Calculated properties

According to r2SCAN, a Ga atom (bonded to 4 O; 2.68 Å from the defect) at an O vacancy (charge +2; the missing O was bonded to 1 In, 1 Ga and 1 Zn; nearest metals Ga at 2.3 Å, Zn at 2.4 Å, In at 2.5 Å, Ga at 2.7 Å and Zn at 3.2 Å) in amorphous multicomponent oxide with In, Ga and Zn cations in a mole ratio of 1:3:6 (remark: not checked against measurements; a learned potential made the glass; without the cell's charged background, about 0.2 eV higher per unit of positive charge; with the core hole its sign may differ) has an initial-state chemical shift of the Ga 1s binding energy from its mean in the defect-free film of -0.01 eV and a Ga 1s BE shift (initial state only, same atom, defective minus pristine) of 0.48 eV.
At the PBEsol on HSE06 geometries level, an O vacancy with added 2 H (charge +4; 1.6 Å into the amorphous Al2O3 from the interface; nearest its centre are O at 1.3 Å, H at 1.4 Å and O at 1.8 Å) in a stack of amorphous Al2O3/amorphous InGaZn4O7 heterostructure (remark: atoms' shifts narrowly missed their lab check; one small model of the interface; includes a wider rearrangement of the stack; atoms move off their sites; the passivant doesn't stay bonded at the defect) shows an initial-state contribution to the defect-induced Al 2p binding-energy shift of an atom 2.8 Å from the defect's center of 0.70 eV, an initial-state contribution to the defect-induced O 1s binding-energy shift of an atom 2.8 Å from the defect's center of 1.71 eV, a defect-induced O 1s XPS binding energy shift in the initial-state approximation for the one atom of the lower-valued of 2 types located 3.0 Å from the center of the defect of 0.61 eV, a defect-induced O 1s core-level binding energy shift (initial-state approximation, single atom at 3.0 Å from the defect centre, higher-valued of 2 groups there) of 1.23 eV, an initial-state contribution to the defect-induced Al 2p binding-energy shift of an atom 3.0 Å from the defect's center of 0.66 eV and an initial-state contribution to the defect-induced Al 2p binding-energy shift of an atom 3.1 Å from the defect's center of 0.91 eV.
At the LAK + Boltzmann transport with a constant relaxation time level, hexagonal Re3N (P-6m2, hexagonal) (at the r2SCAN equilibrium geometry) (remark: the same calculation in r2SCAN missed its lab check on Hall coefficients for a constant mean free path) shows an ordinary R_H at 295 K (H ∥ a, low-field limit, negative if electron-like) of -0.095 ×10⁻¹⁰ m³/C, an ordinary Hall resistivity per unit field ρ_H/B at 295 K for weak B along c (negative for electron-like conduction) of -1.88 ×10⁻¹⁰ m³/C and an ordinary R_H at 295 K (low-field limit, directional average, negative if electron-like) of -0.689 ×10⁻¹⁰ m³/C.
At the r²SCAN+rVV10 level, wurtzite AlN co-doped with Sr (25% of cation sites) and Zr (25% of cation sites) (fully relaxed, single Al24Sr12Zr12N48 SQS) (remark: not checked against measurements) shows a unit-cell dimension a of 3.469 angstrom and a c lattice parameter of 5.248 angstrom.
At the r²SCAN+rVV10 level, tetragonal (P42/nmc) HfO2 with Ga on 12.5% of the cation sites and Nb on 12.5% of the cation sites (stress-free, one quasi-random Hf24Ga4Nb4O64 cell) (remark: the tetragonal cell is distorted, and is tetragonal only on average) shows a density of 9.361 g cm⁻³.
At the HSE06 level, the point defect Fe_Ga in monoclinic Ga2O3 (charge 0, spin 5/2, on the Ga site with 6 O at a mean 2.00 Å, about Cs symmetry, nucleus: Ga with 4 O at 1.83 to 1.86 Å, 3.34 Å from the atom with the most spin, mean of 2 alike) shows a ⁶⁹Ga quadrupole coupling constant of 15.9 MHz, a quadrupolar asymmetry parameter η_Q of 0.76, a local spin population from Voronoi analysis of 0.005 electrons, a spin-up minus spin-down s occupation in the atom's PAW sphere of 0.001 electrons, a p-orbital spin population in the atom's PAW sphere of 0.003 electrons and a d-projected spin magnetization within the atom's PAW sphere of 0.002 electrons.
At the r²SCAN ΔSCF on r²SCAN+rVV10 geometries level, a C atom (in C6H5S; bonded to H and 2 C, and to Co of the surface; C-C 1.43 to 1.44 Å, C-surface Co 2.04 Å; one of 2 alike) of reacted PhSH (split into C6H5S (on Co) and H (on Co)) on clean (0001) surface of cobalt (surface coverage 1.19 nm⁻²) (remark: its lab check passed, but had no case like this; other products may be lower) shows a binding energy of the C 1s photoemission line (zero at the Fermi level, calibrated using one measured line) of 284.29 eV.
At the r²SCAN+rVV10 level, a gain peak (mostly the umbrella of CH3 bonded to C) in the infrared difference spectrum (after less before, reacting groups only, field normal to the surface, 20 cm-1 line width) of the step Si-H* + Si(nPr)Cl3 → Si-Si(nPr)Cl2* + HCl on Si(100)-(2×1), with one H on each dimer atom (1.2 nm² cell) (remark: the product may have lower forms) shows a harmonic vibrational frequency of 1393 cm-1.